H-covered InN(0001), reaction B(C2H5)3(g) + H* → B(C2H5)2* + C2H6(g) (exchange with a surface group; the molecule's C atom bonds to the surface group's H atom, and the rest of the molecule stays on the surface) at a surface In atom, H on three top atoms in four, 1.30 nm² cell
functional: transition-state theory on rev-vdW-DF2//r2SCAN+rVV10
remark: not checked against measurements
common logarithm of the rate constant in s⁻¹ for the adsorbed reactant to cross the barrier at 400 °C: 6.5
common logarithm of the rate constant in s⁻¹ for the adsorbed reactant to cross the barrier at 550 °C: 7.7
common logarithm of the rate constant in s⁻¹ for the adsorbed reactant to cross the barrier at 700 °C: 8.5

W(110) with 5.3 Cl per nm² on its terrace, etch step *WOCl2 + *Cl → WOCl3(g) (the W is an adatom, and takes Cl from the terrace), 1.13 nm² cell
functional: transition-state theory on RPBE//r2SCAN+rVV10
remark: not checked against measurements; a higher saddle may lie on the way; the products lie above the transition state; the saddle may be that of another motion
log10(k [s⁻¹]) of the activated step at 25 °C: 6.7
log10(k [s⁻¹]) of the activated step at 250 °C: 9.1
log10(k [s⁻¹]) of the activated step at 600 °C: 10.4

β-Si3N4(0001) with 6.0 NH2 and 6.0 NH per nm², reaction Ga-N-H* + AlCl3 → Ga-N-AlCl2* + HCl (next cycle's ligand exchange; following N-H* + GaMe3 → N-GaMe2* + CH4 and then N-GaMe2* + NH3 → N-GaMe(NH2)* + CH4 and then N-GaMe(NH2)* + NH3 → N-Ga(NH2)2* + CH4; the grafted Ga is bonded to one N and one NH2 of the surface), 1.50 nm² cell
functional: transition-state theory on r2SCAN+rVV10
remark: this method missed its lab check on barriers; a higher saddle may lie on the way; other bonds change too; the products lie above the transition state
lg(k/s⁻¹) for passage over the barrier from the adsorbed state at 100 °C: 6.3
lg(k/s⁻¹) for passage over the barrier from the adsorbed state at 200 °C: 7.8
lg(k/s⁻¹) for passage over the barrier from the adsorbed state at 300 °C: 8.8
lg(k/s⁻¹) for passage over the barrier from the adsorbed state at 400 °C: 9.5

α-cristobalite SiO2(101) with 4.9 single silanols per nm², reaction O-Co(C5H5)* + iPrOH → O-Co(OiPr)* + CpH (co-reactant's ligand exchange; following O-H* + CoCp2 → O-Co(C5H5)* + CpH; the grafted Co is bonded to one O and one OH of the surface), 1.63 nm² cell
functional: transition-state theory on HSE06-D3(BJ)//r2SCAN+rVV10
remark: r2SCAN+rVV10 missed its lab check on barriers; a second program differs on some of this step's energies; the products lie above the transition state; the reference surface isn't in its lowest form; the reference surface relaxed to a lower form
common logarithm of the rate constant in s⁻¹ for the adsorbed reactant to cross the barrier at 100 °C: -1.0
common logarithm of the rate constant in s⁻¹ for the adsorbed reactant to cross the barrier at 200 °C: 1.7
common logarithm of the rate constant in s⁻¹ for the adsorbed reactant to cross the barrier at 300 °C: 3.5
common logarithm of the rate constant in s⁻¹ for the adsorbed reactant to cross the barrier at 400 °C: 4.8

Si(100)-(2×1), with one F on each dimer atom, etch step (*Si)2(*SiF)SiF + HF(g) → (*Si)2SiF2 + *SiHF (HF breaking the Si-Si dimer bond), 1.18 nm² cell
functional: transition-state theory on ωB97M-V//r2SCAN+rVV10
remark: r2SCAN+rVV10 missed its lab check on barriers
lg(k/s⁻¹) at 25 °C, reactant already adsorbed: -14.6
lg(k/s⁻¹) at 250 °C, reactant already adsorbed: -3.0
lg(k/s⁻¹) at 600 °C, reactant already adsorbed: 3.2

bare Ge(100), with buckled dimers (p(2×2)), reaction SiH2Cl2 → SiH2Cl* + Cl* (dissociative adsorption), 1.28 nm² surface cell
functional: transition-state theory on HSE06-D3(BJ)//r2SCAN+rVV10
remark: r2SCAN+rVV10 missed its lab check on barriers; a barrierless path may exist
common logarithm of the rate constant in s⁻¹ for the adsorbed reactant to cross the barrier at 300 °C: 9.4
common logarithm of the rate constant in s⁻¹ for the adsorbed reactant to cross the barrier at 400 °C: 9.7

hydroxylated α-Al₂O₃(0001) surface (15.3 bridging OH nm⁻²), reaction O-H* + Ga2Cl6 → O-Ga2Cl5* + HCl (first ligand exchange), 1.37 nm² surface cell
functional: transition-state theory on ωB97M-V//r2SCAN+rVV10
remark: r2SCAN+rVV10 missed its lab check on barriers; a barrierless path may exist; a higher saddle may lie on the way; the products lie above the transition state
common logarithm of the rate constant in s⁻¹ for the adsorbed reactant to cross the barrier at 100 °C: -2.4
common logarithm of the rate constant in s⁻¹ for the adsorbed reactant to cross the barrier at 200 °C: 1.0
common logarithm of the rate constant in s⁻¹ for the adsorbed reactant to cross the barrier at 300 °C: 3.1
common logarithm of the rate constant in s⁻¹ for the adsorbed reactant to cross the barrier at 400 °C: 4.6

otherwise bare GaAs(110) with its in-plane lattice constants changed by −1.5%, reaction CH3* + H* → CH4(g) (recombinative desorption) at two bonded surface atoms (Ga-CH3 and As-H), 1.31 nm² surface cell
functional: transition-state theory on rev-vdW-DF2//r2SCAN+rVV10
remark: r2SCAN+rVV10 missed its lab check on barriers; a higher saddle may lie on the way
common logarithm of the reaction rate constant over the barrier (s⁻¹) at T = 400 °C: 2.7
common logarithm of the reaction rate constant over the barrier (s⁻¹) at T = 550 °C: 4.6
common logarithm of the reaction rate constant over the barrier (s⁻¹) at T = 700 °C: 5.9

hydroxyl-terminated β-Ga₂O₃(010), 5.8 terminal OH and 5.8 bridging OH per nm², reaction O-H* + In(NMe2)3 → O-In(NMe2)2* + HNMe2 (first ligand exchange), 1.37 nm² surface cell
functional: transition-state theory on ωB97M-V//r2SCAN+rVV10
remark: r2SCAN+rVV10 missed its lab check on barriers; a barrierless path may exist; a more strongly bound state lies off this path
common logarithm of the rate constant in s⁻¹ for the adsorbed reactant to cross the barrier at 100 °C: 9.1
common logarithm of the rate constant in s⁻¹ for the adsorbed reactant to cross the barrier at 200 °C: 10.0
common logarithm of the rate constant in s⁻¹ for the adsorbed reactant to cross the barrier at 300 °C: 10.6
common logarithm of the rate constant in s⁻¹ for the adsorbed reactant to cross the barrier at 400 °C: 11.0

Ru(101̄0) with 6.5 Cl/nm² on the terrace, etch step *RuO3 + *Cl → RuO3Cl(g) (the Ru is an adatom, and takes Cl from the terrace), 0.92 nm² surface cell
functional: transition-state theory on r2SCAN+rVV10
remark: not checked against measurements; a higher saddle may lie on the way; r2SCAN+rVV10's magnetism here may be an artefact; the products lie above the transition state
log10(k [s⁻¹]) of the activated step at 25 °C: 5.6
log10(k [s⁻¹]) of the activated step at 250 °C: 8.2
log10(k [s⁻¹]) of the activated step at 600 °C: 9.6

GaP(110), otherwise clean, reaction Cl* + H* → HCl(g) (recombinative desorption) at two bonded surface atoms (Ga-Cl and P-H), 1.25 nm² supercell
functional: transition-state theory on rev-vdW-DF2//r2SCAN+rVV10
remark: r2SCAN+rVV10 missed its lab check on barriers; the products lie above the transition state
decadic logarithm of the unimolecular rate constant in s⁻¹ for barrier crossing at 400 °C: 3.2
decadic logarithm of the unimolecular rate constant in s⁻¹ for barrier crossing at 550 °C: 5.0
decadic logarithm of the unimolecular rate constant in s⁻¹ for barrier crossing at 700 °C: 6.2

Al₀.₅Ga₀.₅N(0001) otherwise covered with H, reaction NH3(g) + CH3* → NH2* + CH4(g) (exchange with a surface group; the molecule's H atom bonds to the surface group's C atom, and the rest of the molecule stays on the surface) at a surface Ga atom, H on three top atoms in four, a neighbouring Ga bears H, 1.02 nm² cell
functional: transition-state theory on rev-vdW-DF2//r2SCAN+rVV10
remark: not checked against measurements; one random arrangement of the alloy
lg(k/s⁻¹) for passage over the barrier from the adsorbed state at 700 °C: 6.3
lg(k/s⁻¹) for passage over the barrier from the adsorbed state at 900 °C: 7.5
lg(k/s⁻¹) for passage over the barrier from the adsorbed state at 1100 °C: 8.4

otherwise clean Si(001)-(2×1) surface whose top layer is Ge, reaction SiHCl* → SiCl* + H* (decomposition of an adsorbed fragment; the group's H moves to a surface Ge atom that is two bonds from its site) bridging the two atoms of one dimer (Ge and Ge), 2.36 nm² supercell
functional: transition-state theory on RPBE//r2SCAN+rVV10
remark: r2SCAN+rVV10 missed its lab check on barriers
decadic logarithm of the unimolecular rate constant in s⁻¹ for barrier crossing at 400 °C: 5.8
decadic logarithm of the unimolecular rate constant in s⁻¹ for barrier crossing at 600 °C: 7.5
decadic logarithm of the unimolecular rate constant in s⁻¹ for barrier crossing at 800 °C: 8.6
decadic logarithm of the unimolecular rate constant in s⁻¹ for barrier crossing at 1000 °C: 9.3